Calculations on a surface Cu atom (bonded to 8 Cu, and to C and Co of the adsorbate; level with the adsorbate-free surface's top heavy atom) beside the adsorbed product of the step CoCp(CO)2 → Co(C5H5)(CO)* + CO* on pristine Cu(100) (surface concentration Γ = 0.99 nm⁻²) with r2SCAN ΔSCF on r2SCAN+rVV10 geometries (remark: its lab check passed, but had no case like this; the product may have lower forms) yield a Cu 2p3/2 core-level binding energy (CLBE, Fermi-level reference, aligned to one measured peak) of 932.91 eV, a Cu 2p3/2 relative binding energy (substrate line set to zero) of 0.10 eV, an initial-state term of ΔE<sub>B</sub>(Cu 2p3/2) relative to the substrate line of 0.07 eV and a final-state contribution to the Cu 2p3/2 core-level shift relative to the substrate peak of 0.03 eV.